Compound & System & Method & Remark & Energy of the transition state less that on the clean surface, both relative to the gas [eV] \\
\hline
reaction Mo((CH3)3CN)2(N(CH3)2)2* → Mo((CH3)3CN)2(CH3NCH2)(N(CH3)2)* + H* on Mo(110) precovered with 9.1 NH per nm² & slab area 1.75 × 10⁻¹⁴ cm² per cell & rev-vdW-DF2 & this method missed its lab check on clean surfaces' barriers; the layer rearranges into a higher form than its reference, and a lower one may exist; it binds differently on the clean surface & 4.03 \\
reaction Ru(EtCp)(dmpd)* → Ru(dmpd)* + (EtCp)* on Ru(0001) precovered with 5.0 O per nm² & 1.59 nm² cell, dmpd: 2,4-dimethylpentadienyl & RPBE//rev-vdW-DF2 & the saddle is mainly another motion than the bond's breaking; the clean surface's value is doubtful & 0.65 \\